{"compound": "SrMnZrN3 (010)", "space_group": "P2_1/m", "system": "9.9 Å thick layer", "method": "hybrid DFT (HSE06)", "remark": "doubtful", "ionization energy [eV]": 3.23}
{"compound": "LaSbO4", "space_group": "C2/c", "system": "(001) surface, 6.1 Å film", "method": "hybrid DFT (HSE06)", "ionization energy [eV]": 6.63}
{"compound": "VSnO4 (110)", "space_group": "I4_1md", "system": "6.9 Å thick layer", "method": "hybrid DFT (HSE06)", "ionization energy [eV]": 6.68}
{"compound": "CsHSe", "space_group": "P21/m", "system": "(010) surface, 11.1 Å film", "method": "DFT (PBEsol)", "ionization energy [eV]": 4.39}
{"compound": "HfZrS3Se", "space_group": "C2/m", "system": "sheet, 2 layers", "method": "MGGAC", "ionization energy [eV]": 6.76}
{"compound": "ZrSe2Cl2", "system": "2D sheet", "method": "v2-sregTM", "ionization energy [eV]": 6.05}
{"compound": "AsSe2", "system": "neutral selenium-site vacancy (V_Se) (next to 1 As) in a sheet, supercell of 30 atoms", "method": "DFT (PBEsol)", "ionization energy [eV]": 4.88}
{"compound": "Cs2Ga2As2O", "system": "slab model of the (110) surface, slab thickness of about 8 Å, surface indexed in the ordered cell", "method": "DFT-LDA", "ionization energy [eV]": 3.30}
{"compound": "Mg2ZnSSe2 (100)", "space_group": "Cmc2_1", "system": "12.3 Å thick layer", "method": "DFT (r2SCAN)", "ionization energy [eV]": 6.34}
{"compound": "CaSbO4 (110)", "space_group": "P-1", "system": "11.4 Å thick layer", "method": "hybrid DFT (HSE06)", "ionization energy [eV]": 7.32}
{"compound": "Cs5CuSb2 (10-10)", "space_group": "R-3m", "system": "9.2 Å thick layer", "method": "HSEsol", "ionization energy [eV]": 1.46}
{"compound": "SbSeCl", "space_group": "P3m1", "system": "2D sheet, 1-layer-thick film", "method": "DFT-LDA", "remark": "doubtful", "ionization energy [eV]": 5.87}
{"compound": "P2WO8", "space_group": "P-3m1", "system": "sheet, 2 layers", "method": "rVV10", "ionization energy [eV]": 9.72}
{"compound": "ordered Mg0.5Zn0.5Se (010)", "space_group": "Pmc2_1", "system": "7.1 Å thick layer", "method": "DFT (PBEsol)", "ionization energy [eV]": 6.09}
{"compound": "BaH2TeO2F4", "space_group": "Pmn21", "system": "(100) surface, 16.4 Å film", "method": "rMS-RPBEl", "ionization energy [eV]": 6.76}
{"compound": "PtSSe", "space_group": "C2/m", "system": "2D sheet, 3L", "method": "BEEF-vdW", "ionization energy [eV]": 5.63}
{"compound": "Cu2CrS4", "system": "neutral chromium-site vacancy (V_Cr) in a sheet, supercell of 28 atoms", "method": "hybrid DFT (HSE06)", "remark": "doubtful", "ionization energy [eV]": 6.05}
{"compound": "Ga2STe2 (100)", "space_group": "Imm2", "system": "8.2 Å thick layer", "method": "hybrid DFT (HSE06)", "ionization energy [eV]": 6.03}
{"compound": "MgY2F8 (001)", "space_group": "C2/m", "system": "8.6 Å thick layer", "method": "DFT-LDA", "ionization energy [eV]": 8.32}
{"compound": "Sr2CoCuP2 (11-20)", "space_group": "P-6m2", "system": "5.9 Å thick layer", "method": "HSE12s", "ionization energy [eV]": 3.69}
{"compound": "CsNa2H2F", "space_group": "Immm", "system": "(010) surface, 11.5 Å film", "method": "PBEsol+D3", "ionization energy [eV]": 3.64}
{"compound": "BaSnCuSe3 (010)", "space_group": "P2_1/m", "system": "8.3 Å thick layer", "method": "v2-sregTM", "ionization energy [eV]": 4.11}
{"compound": "Mg2Pb2SnS5", "space_group": "R3m", "system": "(11-20) surface, 3.9 Å film", "method": "vdW-DF2", "ionization energy [eV]": 5.46}
{"compound": "ordered PbSe0.5Te0.5 (11-20)", "space_group": "R3m", "system": "4.3 Å thick layer", "method": "HSEsol", "ionization energy [eV]": 5.17}
{"compound": "CsPb2F5 (100)", "space_group": "I4/mmm", "system": "11.8 Å thick layer", "method": "HSEsol", "remark": "doubtful: the cell's symmetry or starting geometry may have kept it from a lower structure", "ionization energy [eV]": 5.85}
{"compound": "SnS2 (110)", "space_group": "I-42d", "system": "6.1 Å thick layer", "experiment": "SnS2 (P-3m1): ionisation energy = 6.44 eV (single crystal, 300 K, slight surface contamination, possible band bending, XPS)", "method": "DFT (PBEsol)", "ionization energy [eV]": 6.46}
{"compound": "HfAsP (100)", "space_group": "P4/nmm", "system": "3.6 Å thick layer", "method": "DFT (r2SCAN)", "ionization energy [eV]": 5.19}
{"compound": "SnSe2", "system": "2D sheet", "method": "DFT (PBEsol)", "ionization energy [eV]": 5.98}
{"compound": "ordered Cd0.5Hg0.5S (10-10)", "space_group": "R-3m", "system": "7.1 Å thick layer", "method": "r²SCAN+D3(BJ)", "ionization energy [eV]": 5.16}
{"compound": "KBiS2 (10-10)", "space_group": "P-3m1", "system": "7.0 Å thick layer", "method": "DFT (PBEsol)", "ionization energy [eV]": 5.24}
{"compound": "In3Ga3Se4Te2", "space_group": "Cm", "system": "2D sheet, 1-layer-thick film", "method": "r²SCAN+D3(BJ)", "remark": "doubtful", "ionization energy [eV]": 5.68}
{"compound": "MgCuZn2Se4 (100)", "space_group": "I-42m", "system": "11.2 Å thick layer", "method": "hybrid DFT (HSE06)", "ionization energy [eV]": 5.82}